Calculated properties

Ni at the Σ5 [001] symmetric tilt grain boundary with (210) boundary plane in fcc Al, interstitial solute, 5.61×10¹⁴ atoms/cm²
functional: r²SCAN
shortest nickel-aluminum distance: 2.41 Å
GB expansion along the plane normal, referenced to the clean GB: 0.25 Å